DFT results

Crystal & Symmetry & Functional & Result \\
\hline
TbAl$_3$(BO$_3$)$_4$ & R32, rhombohedral & r²SCAN & √⟨u²⟩ per Cartesian component for Tb at 298 K 0.071 Å; √⟨u²⟩ per Cartesian component for Al at 298 K 0.059 Å; √⟨u²⟩ per Cartesian component for B at 298 K 0.063 Å; √⟨u²⟩ per Cartesian component for O at 298 K 0.072 Å \\
Ba3MnNb2O9 & P-3m1 & r2SCAN+U & √⟨u²⟩ per Cartesian component for Ba at 298 K 0.082 Å; √⟨u²⟩ per Cartesian component for Mn at 298 K 0.072 Å; √⟨u²⟩ per Cartesian component for Nb at 298 K 0.058 Å; √⟨u²⟩ per Cartesian component for O at 298 K 0.092 Å \\
La2P3N7 & C2/c & r²SCAN & √⟨u²⟩ per Cartesian component for La at 298 K 0.063 Å; √⟨u²⟩ per Cartesian component for P at 298 K 0.053 Å; √⟨u²⟩ per Cartesian component for N at 298 K 0.068 Å \\
Hf$_2$FeNiBi$_2$ & I$\bar{4}$2d, tetragonal & r²SCAN & √⟨u²⟩ per Cartesian component for Hf at 298 K 0.067 Å; √⟨u²⟩ per Cartesian component for Fe at 298 K 0.065 Å; √⟨u²⟩ per Cartesian component for Ni at 298 K 0.070 Å; √⟨u²⟩ per Cartesian component for Bi at 298 K 0.065 Å \\
Np(P2S6)2 & I41/a & r²SCAN & √⟨u²⟩ per Cartesian component for Np at 298 K 0.122 Å; √⟨u²⟩ per Cartesian component for P at 298 K 0.133 Å; √⟨u²⟩ per Cartesian component for S at 298 K 0.160 Å \\
NbAs & P$\bar{6}$m2, hexagonal & r²SCAN & √⟨u²⟩ per Cartesian component for Nb at 298 K 0.055 Å; √⟨u²⟩ per Cartesian component for As at 298 K 0.060 Å \\
SrRhTeO$_6$ & P$\bar{3}$1c, trigonal & r²SCAN & √⟨u²⟩ per Cartesian component for Sr at 298 K 0.088 Å; √⟨u²⟩ per Cartesian component for Rh at 298 K 0.067 Å; √⟨u²⟩ per Cartesian component for Te at 298 K 0.067 Å; √⟨u²⟩ per Cartesian component for O at 298 K 0.091 Å \\
CaMg$_2$TeO$_6$ & R3, rhombohedral & r²SCAN & √⟨u²⟩ per Cartesian component for Ca at 298 K 0.077 Å; √⟨u²⟩ per Cartesian component for Mg at 298 K 0.077 Å; √⟨u²⟩ per Cartesian component for Te at 298 K 0.055 Å; √⟨u²⟩ per Cartesian component for O at 298 K 0.078 Å \\